Simulation summary

* gas-phase ligand exchange between CrO2Cl2 and AlH(CH3)2 to form CrH(O)2Cl and Al(CH3)2Cl: ωB97M-V//ωB97X-D3(BJ) κ_Eckart (highest TS, 100 °C) 1, κ_Eckart (highest TS, 200 °C) 1, κ_Eckart (highest TS, 300 °C) 1, κ_Eckart (highest TS, 400 °C) 1
* the gas-phase protolysis SiH2Cl2 + CH3C(O)OH → SiHCl2OC(CH3)(O) + H2: ωB97M-V//ωB97X-D3(BJ) κ_Eckart (highest TS, 100 °C) 1.8, κ_Eckart (highest TS, 200 °C) 1.4, κ_Eckart (highest TS, 300 °C) 1.3, κ_Eckart (highest TS, 400 °C) 1.2
* the gas-phase protolysis SiH2Br2 + H2 → SiH3Br + HBr: ωB97M-V//ωB97X-D3(BJ) κ_Eckart (highest TS, 100 °C) 1.4, κ_Eckart (highest TS, 200 °C) 1.2, κ_Eckart (highest TS, 300 °C) 1.1, κ_Eckart (highest TS, 400 °C) 1.1
* reaction Sn(N(CH3)2)4(g) + Si2H6(g) → Sn(N(CH3)2)3(SiH3)(g) + SiH3N(CH3)2(g): ωB97M-V//ωB97X-D3(BJ) κ_Eckart (highest TS, 100 °C) 1, κ_Eckart (highest TS, 200 °C) 1, κ_Eckart (highest TS, 300 °C) 1, κ_Eckart (highest TS, 400 °C) 1
* gas-phase reaction Pt(acac)2 + O → Pt(CH3C(O)CHC(CH2)O)(acac) + OH, acac: acetylacetonate: ωB97M-V//ωB97X-D3(BJ) κ_Eckart (highest TS, 100 °C) 4.7, κ_Eckart (highest TS, 200 °C) 2.7, κ_Eckart (highest TS, 300 °C) 2, κ_Eckart (highest TS, 400 °C) 1.7
* the gas-phase protolysis Pt(CH3)3Cp + CH3C(O)OH → Pt(CH3C(O)O)(CH3)2Cp + CH4: ωB97M-V//ωB97X-D3(BJ) κ_Eckart (highest TS, 100 °C) 4.3, κ_Eckart (highest TS, 200 °C) 2.3, κ_Eckart (highest TS, 300 °C) 1.7, κ_Eckart (highest TS, 400 °C) 1.5
* gas-phase abstraction MoH2(EtCp)2 + OH → MoH2(cyclo[C(CH2CH2)CHCHCHCH])(EtCp) + H2O: ωB97M-V//ωB97X-D3(BJ) κ_Eckart (highest TS, 100 °C) 1.3, κ_Eckart (highest TS, 200 °C) 1.2, κ_Eckart (highest TS, 300 °C) 1.1, κ_Eckart (highest TS, 400 °C) 1.1
* insertion SiHCl3(g) + SiHCl(g) → SiH2ClSiCl3(g): ωB97M-V//ωB97X-D3(BJ) κ_Eckart (highest TS, 100 °C) 1, κ_Eckart (highest TS, 200 °C) 1, κ_Eckart (highest TS, 300 °C) 1, κ_Eckart (highest TS, 400 °C) 1
* protonolysis reaction NbBr5 + (CH3)2NNH2 → Nb(CH3N(CH3)NH)Br4 + HBr in the gas phase: ωB97M-V//ωB97X-D3(BJ) κ_Eckart (highest TS, 100 °C) 1, κ_Eckart (highest TS, 200 °C) 1, κ_Eckart (highest TS, 300 °C) 1, κ_Eckart (highest TS, 400 °C) 1
* gas-phase silylation Co(tmeda)Cl2 + SiHCl3 → Co(SiCl3)(tmeda)Cl + HCl, tmeda: tetramethylethylenediamine: ωB97M-V//ωB97X-D3(BJ) κ_Eckart (highest TS, 100 °C) 1, κ_Eckart (highest TS, 200 °C) 1, κ_Eckart (highest TS, 300 °C) 1, κ_Eckart (highest TS, 400 °C) 1
* gas-phase ligand exchange between Hf(CH3O)4 and SiH2Cl2 to form Hf(CH3O)3Cl and SiH2ClOCH3: ωB97M-V//ωB97X-D3(BJ) κ_Eckart (highest TS, 100 °C) 1, κ_Eckart (highest TS, 200 °C) 1, κ_Eckart (highest TS, 300 °C) 1, κ_Eckart (highest TS, 400 °C) 1
* gas-phase oxidative addition Ir(EtCp)(CO) + NH3 → IrH(EtCp)(NH2)(CO): ωB97M-V//ωB97X-D3(BJ) singlet-path transmission coefficient κ (Eckart tunneling, highest TS, 100 °C) 1, singlet-path transmission coefficient κ (Eckart tunneling, highest TS, 200 °C) 1, singlet-path transmission coefficient κ (Eckart tunneling, highest TS, 300 °C) 1, singlet-path transmission coefficient κ (Eckart tunneling, highest TS, 400 °C) 1
* the gas-phase protolysis Sn(CH3)4 + HI → Sn(CH3)3I + CH4: ωB97M-V//ωB97X-D3(BJ) κ_Eckart (highest TS, 100 °C) 2.5, κ_Eckart (highest TS, 200 °C) 1.7, κ_Eckart (highest TS, 300 °C) 1.4, κ_Eckart (highest TS, 400 °C) 1.3
* gas-phase reaction Ru(C2H5)Cp(CO)2 + C6H5OH → Ru(OC6H5)Cp(CO)2 + C2H6, second reactant: a molecular model of a phenolic hydroxyl; surface modeled: an oxidised carbon mask, or a resist: ωB97M-V//ωB97X-D3(BJ) κ_Eckart (highest TS, 100 °C) 1.9, κ_Eckart (highest TS, 200 °C) 1.5, κ_Eckart (highest TS, 300 °C) 1.3, κ_Eckart (highest TS, 400 °C) 1.2
* Rh(CH2CHCH2)(CO)2 + CH3CH2OH → Rh(CH3CH2O)(CO)2 + CH3CHCH2 (gas-phase protonolysis): ωB97M-V//ωB97X-D3(BJ) κ_Eckart (highest TS, 100 °C) 1, κ_Eckart (highest TS, 200 °C) 1, κ_Eckart (highest TS, 300 °C) 1, κ_Eckart (highest TS, 400 °C) 1
* gas-phase ligand exchange between SiHCl2CH3 and Al(CH3)3 to form SiHCl(CH3)2 and Al(CH3)2Cl: ωB97M-V//ωB97X-D3(BJ) κ_Eckart (highest TS, 100 °C) 1, κ_Eckart (highest TS, 200 °C) 1, κ_Eckart (highest TS, 300 °C) 1, κ_Eckart (highest TS, 400 °C) 1
* gas-phase reaction Mo((CH3)3CN)2(N(CH3)2)2 + SiH3OH → Mo((CH3)3CN)2(N(CH3)2)(OSiH3) + HN(CH3)2, second reactant: a molecular model of a lone silanol, in its smallest model; surface modeled: silica: ωB97M-V//ωB97X-D3(BJ) κ_Eckart (highest TS, 100 °C) 1, κ_Eckart (highest TS, 200 °C) 1, κ_Eckart (highest TS, 300 °C) 1, κ_Eckart (highest TS, 400 °C) 1
* gas-phase ligand exchange between RuHF4 and BH3 to form RuH2F3 and BH2F: ωB97M-V//ωB97X-D3(BJ) (ωB97X-V for some structures) Eckart tunneling factor at the highest transition state at 100 °C, quartet path 1, Eckart tunneling factor at the highest transition state at 200 °C, quartet path 1, Eckart tunneling factor at the highest transition state at 300 °C, quartet path 1, Eckart tunneling factor at the highest transition state at 400 °C, quartet path 1
* gas-phase abstraction Cu(hfac)(cod) + H → Cu(cyclo[CH2CH2CHCHCH2CHCHCH])(hfac) + H2, cod: 1,5-cyclooctadiene, hfac: hexafluoroacetylacetonate: ωB97M-V//ωB97X-D3(BJ) κ_Eckart (highest TS, 100 °C) 3.6, κ_Eckart (highest TS, 200 °C) 2.2, κ_Eckart (highest TS, 300 °C) 1.7, κ_Eckart (highest TS, 400 °C) 1.5
* Hf(CH3O)I3 + CH3OH → Hf(CH3O)2I2 + HI (gas-phase protonolysis): ωB97M-V//ωB97X-D3(BJ) κ_Eckart (highest TS, 100 °C) 1.1, κ_Eckart (highest TS, 200 °C) 1, κ_Eckart (highest TS, 300 °C) 1, κ_Eckart (highest TS, 400 °C) 1
* the gas-phase ligand exchange Pt(acac)2 + SiH2Cl2 → PtH(acac) + SiHCl2OC(CH3)(CHC(CH3)(O)), acac: acetylacetonate: ωB97M-V//ωB97X-D3(BJ) κ_Eckart (highest TS, 100 °C) 1, κ_Eckart (highest TS, 200 °C) 1, κ_Eckart (highest TS, 300 °C) 1, κ_Eckart (highest TS, 400 °C) 1
* In(CH3O)(CH3)2 + CH3OH → In(CH3O)2(CH3) + CH4 (gas-phase protonolysis): ωB97M-V//ωB97X-D3(BJ) κ_Eckart (highest TS, 100 °C) 4.3, κ_Eckart (highest TS, 200 °C) 2.3, κ_Eckart (highest TS, 300 °C) 1.8, κ_Eckart (highest TS, 400 °C) 1.5
* gas-phase oxidative addition of HBr to Rh(Me-amd)(CO)2 to give RhH(Me-amd)Br(CO)2, Me-amd: N,N'-dimethylacetamidinate: ωB97M-V//ωB97X-D3(BJ) κ_Eckart (highest TS, 100 °C) 1.1, κ_Eckart (highest TS, 200 °C) 1.1, κ_Eckart (highest TS, 300 °C) 1.1, κ_Eckart (highest TS, 400 °C) 1
* gas-phase ligand exchange NiCp(NO) + Al(CH3)3 → Ni(CH3)(NO) + Al(CH3)2Cp: ωB97M-V//ωB97X-D3(BJ) (remark: spin-contaminated) κ_Eckart (highest TS, 100 °C) 1, κ_Eckart (highest TS, 200 °C) 1, κ_Eckart (highest TS, 300 °C) 1, κ_Eckart (highest TS, 400 °C) 1